First-principles data

## beta-Ga2O3 (C2/m), Li on Ga's site next to S on O's site, charge -2, on the O site with 3 Ga at 1.84 to 1.94 Å and the Ga site with 4 O at 1.84 to 1.87 Å, atom: Li with 3 O at 1.82 to 1.87 Å and 1 S at 2.27 Å, part of the defect
HSE06 ΔSCF on r2SCAN geometries results
remark: such values missed their lab check, which had only other elements
core-level Li 1s binding-energy shift (relative to Li on Ga's site at charge -2): -0.87 eV